When YTi2InC (P4/mmm, no. 123) is calculated with SCAN (remark: doubtful: it includes the strain energy of another functional's geometry), the formation energy is -0.6 eV per atom.

We ran SG4 on TaRuN2 (P321) and found that its formation energy is -0.3 eV per atom.

We ran SevenNet-0 (machine-learned potential) on Sn3AsO4F3 (R3, no. 146) and found that its formation energy is -1.7 eV per atom.

When ordered CuGa0.5In1.5 (P-4m2, no. 115) is calculated with DFT-PBEsol, the formation energy is 0.0 eV per atom.

When Al4Si4AsP3 (Cm, no. 8) is calculated with SOGGA (remark: doubtful: it includes the strain energy of another functional's geometry), the formation energy is -0.2 eV per atom.

When Ba2CaSnTe4 (P2/m, no. 10) is calculated with DFT (LDA), the formation energy is -1.3 eV per atom.

We ran PET-MAD-S 1.6 (machine-learned potential) on ordered Rb0.8K0.2H (R-3m, no. 166) and found that its formation energy is -0.2 eV per atom.

When ordered InP0.5As0.5 (I-42d, no. 122) is calculated with DFT (LDA), the formation energy is -0.2 eV per atom.

When ordered CoSi0.75Ge1.25 (P-43m, no. 215) is calculated with LAK (remark: doubtful: it includes the strain energy of another functional's geometry), the formation energy is 0.1 eV per atom.

We ran DFT-PBEsol on As2Te2Se (Immm, no. 71) and found that its formation energy is 0.0 eV per atom.

We ran DFT (r2SCAN) on PtCuAl2 (Fm-3m, no. 225) and found that its formation energy is -0.7 eV per atom.

We ran optB88-vdW on LiAg2NbSe4 (P-42m, no. 111) and found that its formation energy is -0.6 eV per atom.